First-principles data

[rev-vdW-DF2//r²SCAN+rVV10] non-crystalline Si₃N₄ with 4.3 surface NH₂ and 4.3 surface NH per square nanometer, tetrakis(dimethylamido)hafnium adsorbed on a full inhibitor layer of benzotriazole (bound by benzotriazole + NH2* → C6H4N3* + NH3; 3.4 per nm²), less one molecule per cell,, 1.16 nm² cell (remark: not checked against measurements; one patch of a glass that a learned potential made; the slab has a lower form): molecular adsorption energy (negative if bound) = -0.89 eV
[r²SCAN+rVV10] coincidence interface of RuAl(110) with Al-terminated α-Al2O3(0001), matched at 8:5 surface cells, rotated by 0°, Al2O3 strained by 2.3% and 0.3% (remark: the same calculation in r2SCAN missed its lab check; an idealized interface; a lower structure may exist; the conductor's atoms have changed the termination; the work of separation splits a layer arbitrarily; the interface was relaxed in a higher electronic state): work of separation (each face keeping its interfacial atoms) = 2.92 J/m²
[PBE0-D3(BJ) on r²SCAN+rVV10 geometries] hydrogenated amorphous silicon carbide (a-SiC:H, 42 at.% H, Si₄₀C₄₄H₆₀ cell), reaction Si-H + HF → Si-F + H2 of one molecule with one Si-H bond, at one 1.51 Å bond picked as typical, with the attacked Si bonded to 1 H and 3 C, and the leaving H to 1 Si (remark: barely checked against measurements; the glass is a bond-switching model; probably about 0.2 eV too low, to judge by coupled cluster on molecules): transition-state energy (relative to the free gas and the empty glass) = 1.36 eV, activation barrier (from the molecule's lowest state beside the bond) = 1.64 eV
[r²SCAN on PBEsol geometries] Ni₂Si (Pnma, No. 62), O atoms randomly occupying interstitial sites, 12.0 per 100 lattice sites (remark: a cell changed shape, which a film might not allow; not fully relaxed): density of states at the Fermi level = 0.37 states/(eV atom)
[scalar-relativistic LDA] an isolated pair of neutral F and Cs atoms, lowest electronic state found, spin-unrestricted (remark: unlike r2SCAN's): net number of unpaired spins (0.2 Å apart) = 0.00
[PBE0-D3(BJ)//ωB97X-D3(BJ)] SiCl₂(NCO)(g) dissociating to SiCl₂(g) and NCO(g) (remark: not checked against measurements): bond dissociation energy at 0 K = 3.30 eV
[HSE06 hybrid DFT] bixbyite In₂O₃, Ni replacing In (Ni_In), charge 0, spin 1/2, on the In site with 6 O at a mean 2.18 Å, about Ci symmetry, nucleus: O with 3 In at 2.11 to 2.17 Å and 1 Ni at 2.18 Å, 2.18 Å from the atom with the most spin, mean of 2 alike: net p spin on the atom (in its PAW sphere) = 0.061 electrons
[RPBE on r²SCAN+rVV10 geometries] one Pd atom on suspended single-layer 1T-ZrS₂ with a closest-spaced pair of V_S, one per face (remark: not checked against measurements; the empty opening is metastable): barrier to pass through the sheet from where it lands = 1.19 eV
[LAK on r²SCAN geometries] amorphous In-Ga-Zn oxide (In:Ga:Zn = 3:1:1), In atom (bonded to 6 O; 3.77 Å from the defect) at an O vacancy holding one H (charge -1; as H on metal; the missing O was bonded to 2 In and 1 Ga; nearest metals Ga at 1.9 Å, In at 2.2 Å, In at 2.5 Å, In at 3.5 Å and In at 3.7 Å) (remark: such values missed their lab check, which had only other elements; a learned potential made the glass; it may ionize in a larger cell; metals trap two of the electrons, and in HSE06 such forms are almost never as stable as charge +1): quadrupole coupling C_Q of ¹¹⁵In = 210 MHz
[ωB97M-V//ωB97X-D3(BJ)] dissociation of gaseous SnI₃⁺ into SnI₂ and I⁺ (remark: not checked against measurements): dissociation energy at 0 K = 3.55 eV
[vdW-DF2] Hf(NMe2)4 adsorbed on bare TiN(100), coverage 0.86 per nm², intact: shortest bond from adsorbate Hf to surface N = 2.37 Å
[B2GP-PLYP-D3(BJ)//ωB97X-D3(BJ)] the gas-phase dissociative electron attachment e⁻ + ZrCl3(NCO) → ZrCl2(NCO)⁻ + Cl (remark: not checked against measurements; a ground state's spin is unsure): thermochemical threshold energy at 0 K = 3.64 eV
[r²SCAN+rVV10//rev-vdW-DF2] SiN adsorbed on Si-terminated MnP-type RhSi(011) (axes b < a < c) (remark: the same calculation in rev-vdW-DF2 missed its lab check): formation energy (against NH3(g), SiH4(g) and H2(g)) = 0.36 eV
[RPBE on r²SCAN+rVV10 geometries] one Ca atom on a free-standing trigonal-prismatic (1H) WS₂ monolayer with two adjacent S top-bottom pairs missing (remark: not checked against measurements; assumes that the spin changes freely): barrier to pass through the sheet from where it lands = 4.70 eV
[CCSD(T)//ωB97X-D3(BJ)] electron-induced loss of a singly charged bromine cation from gas-phase NbO₂Br leaving neutral NbO₂ and 2 free electrons (remark: not checked against measurements; some of this molecule's thresholds have a large triples correction): thermochemical threshold energy at 0 K = 15.72 eV
[ωB97M-V/SMD//B3LYP-D4] third transition state in the aqueous cleavage of the Si-N bond of SiH(NH2)2-NHSiH3 (a cluster model of hydrogen-rich nitride or polysilazane) by acid hydrolysis with H3O⁺, 3 further explicit waters, etchant at 1 mol/L, associative path; at this point: 2 H transfers: Si-N Wiberg bond order (bond to the leaving group) = 0.76, intrinsic atomic orbital charge on the central Si = 1.52 e, intrinsic atomic orbital charge on the leaving N = -1.18 e
[r²SCAN+rVV10] (0001) surface of GaN with three quarters of the outermost gallium atoms bonded to NH₂ and the remainder to NH₃, band of the N-H stretch of hydrogen-bonded NH3 bonded to Ga (the 2nd highest in wavenumber of 3 such; 3 modes per cell), 1.0 nm² cell (remark: not checked against measurements; the slab has an unscreened polarization field): infrared intensity (per cell, field normal to the surface) = 0.4 km/mol
[PBE0-D3(BJ)//ωB97X-D3(BJ)] the gas-phase dissociative electron attachment e⁻ + Mo(CO)(PF3) → Mo(CO) + PF3⁻ (remark: not checked against measurements; a ground state's spin is unsure): thermochemical threshold energy at 0 K = 1.77 eV
[LAK on r²SCAN geometries] amorphous In-Ga-Zn oxide (In:Ga:Zn = 1:2:1), O atom (bonded to 2 In and 1 Ga; 2.40 Å from the defect) at an O vacancy (charge 0; the missing O was bonded to 3 Ga; nearest metals Ga at 1.6 Å, Ga at 1.8 Å, Ga at 2.4 Å, Zn at 2.7 Å and Ga at 3.5 Å) (remark: such values missed their lab check; a learned potential made the glass): quadrupole coupling C_Q of ¹⁷O = 4.66 MHz
[PBE0-D3(BJ)/SMD//B3LYP-D4 with 12 explicit outer waters] aqueous deprotonation reaction [Ni(H₃SiO₄)(H₂O)₅]⁺ → [Ni(H₃SiO₄)(OH)(H₂O)₄] + H⁺, ligand, in any protonation state: silicate (remark: the same calculation in ωB97M-V/SMD missed its lab check; the method's mean absolute error on like measurements is 2.2 log units): pKa at 25 °C = 7.3
[LDA on r²SCAN+rVV10 geometries] 180° ferroelectric domain wall lying in the (101̄0) plane of wurtzite Al₀.₈₃₃Yb₀.₁₆₇N, the zigzag inversion boundary IDB*, one random arrangement of 216 sites (remark: not checked against measurements): wall energy = 203 mJ/m², mean barrier for the wall to move one step, held flat = 467 mJ/m²
[r²SCAN+rVV10] amorphous Ga2O3, reaction Ga-O + H2O → Ga-OH + H-O of one molecule with one Ga-O bond, at one 1.82 Å bond picked as typical, with the attacked Ga bonded to 4 O, and the leaving O to 3 Ga at angles of 119° and 133° to the bond (remark: a learned potential made the glass; other bonds change too): zero-point correction to the energy of the molecule beside the bond before it reacts (relative to the free gas and the empty glass) = 0.12 eV
[rev-vdW-DF2] CH₃C(CH)OH/Rh(111): net Bader charge on the adsorbate = -0.21 e, work function change on adsorption (one adsorbate per 1.01 nm²) = -0.86 eV, highest harmonic wavenumber of the adsorbate = 3511 cm-1
[ωB97M-V//ωB97X-D3(BJ)] the gas-phase dissociative ionization e⁻ + Ru(CO)3 → Ru(CO)2 + CO⁺ + 2 e⁻ (remark: not checked against measurements): thermochemical threshold energy at 0 K = 15.74 eV
[transition-state theory on HSE06-D3(BJ)//r²SCAN+rVV10 with a CCSD(T) cluster correction] (111)-oriented silicon in which every top surface atom carries one H atom, etch step (*Si)Ge(OH)3 + HCl(g) → *SiH + GeCl(OH)3(g) (HCl breaking the last Ge-Si back bond), 1.15 nm² cell (remark: r2SCAN+rVV10 missed its lab check on barriers): log10 of the rate of crossing the barrier in s⁻¹ (from the gas at 1 Torr, per free site, 25 °C) = -25.2, log10 of the rate of crossing the barrier in s⁻¹ (from the gas at 1 Torr, per free site, 250 °C) = -13.8, log10 of the rate of crossing the barrier in s⁻¹ (from the gas at 1 Torr, per free site, 600 °C) = -7.6, log10 of the rate constant of crossing the barrier in s⁻¹ (from the adsorbed state, 25 °C) = -20.0, log10 of the rate constant of crossing the barrier in s⁻¹ (from the adsorbed state, 250 °C) = -6.3, log10 of the rate constant of crossing the barrier in s⁻¹ (from the adsorbed state, 600 °C) = 1.0
[r2SCAN meta-GGA] amorphous 3:1:2 indium-gallium-zinc oxide, H atom (of a hydroxyl; nearest O at 0.973 and 2.07 Å; its O has In at 2.13 Å (which has 5 O), In at 2.16 Å (6 O)) at interstitial H (charge +1; as a hydroxyl; nearest metals In at 2.6 Å, In at 2.7 Å, Ga at 2.9 Å, In at 3.0 Å and Ga at 3.1 Å) (remark: such values missed their lab check, which had only other elements; a learned potential made the glass): quadrupole coupling C_Q of ²H = 0.272 MHz, field-gradient asymmetry η = 0.04
[LAK on r²SCAN geometries] B-doped 4H-SiC (P6₃mc, 1.56% of C sites substituted, 7.6×10²⁰ cm⁻³), periodic array of neutral dopants, site beside 4 Si (quasi-cubic), at the undoped r2SCAN lattice, site symmetry 3m, no spin-orbit coupling (remark: not checked against measurements; another form is close in energy, and other methods may prefer it; its carriers are neither clearly free nor bound; the valence band edge is ill-defined): calculated mean energy of the minority-spin impurity band in the gap (above the valence band edge) = 0.17 eV, calculated bottom of the minority-spin impurity band in the gap (above the valence band edge) = 0.07 eV, calculated top of the minority-spin impurity band in the gap (above the valence band edge) = 0.29 eV, filling of the minority-spin impurity band in the gap = 41 %, share on B of the minority-spin impurity band in the gap = 16 %, share on B's neighbors of the minority-spin impurity band in the gap = 16 %
[TASK on r²SCAN geometries] SiGe (F-43m) with Bi replacing 1.56% of the Si atoms (3.7×10²⁰ cm⁻³), ordered alloy, periodic array of neutral dopants, at the undoped r2SCAN lattice, no spin-orbit coupling (remark: not checked against measurements): number of free electrons per dopant = 1
[r2SCAN meta-GGA] CoSi (P213), C trapped at a vacancy of Si, C next to 7 Co: Bader charge of C = -0.73 e, Bader volume of C = 9.1 Å³
[r2SCAN meta-GGA] amorphous gallium zinc oxide with an atomic Ga:Zn ratio of 2:1, Ga atom (bonded to 4 O; 2.80 Å from the defect) at an O vacancy holding two H (charge +2; as one H on metal and a hydroxyl; the missing O was bonded to 3 Ga; nearest metals Ga at 1.6 Å, Ga at 2.0 Å, Ga at 2.3 Å, Zn at 3.1 Å and Ga at 3.2 Å) (remark: not checked against measurements; a learned potential made the glass; without the cell's charged background, about 0.2 eV higher per unit of positive charge; with the core hole its sign may differ): initial-state Ga 1s binding-energy shift (relative to its element's mean in the defect-free film) = 0.63 eV, initial-state Ga 1s binding-energy shift (relative to the same atom without the defect) = 0.38 eV
[r²SCAN-D4/SMD//B3LYP-D4] aqueous cleavage of the Si-O bond of Si(OSi(OH)3)2(OH)-OSi(OH)3 (a cluster model of SiO2) by HF with H3O⁺, 3 further explicit waters, etchant at 1 mol/L, its parts already together, associative path (remark: this method missed its lab check; the change with temperature is unreliable): log10 of the Eyring rate per bond in s⁻¹ (80 °C, 1 mol/L of preassociated etchant) = 2.1
[r2SCAN meta-GGA] PtAl (P213), free-standing 1.58 nm diameter [100] nanowire, 66 atoms per repeat, as Al33Pt33 (remark: this method missed its lab check on elements' work functions): work function = 4.59 eV